unsupported (-111) nanosheet comprising 6 cationic layers of m-HfO₂ (P21/c), 2 substitutional In (Hf site, second cation layer) and 1 V_O per 44 Å² supercell, clean slab by one-shot HSE06 on r2SCAN+rVV10 orbitals and geometries (remark: not checked against measurements) → solution energy (taking up bixbyite In2O3 and giving off monoclinic HfO2) 0.972 eV per In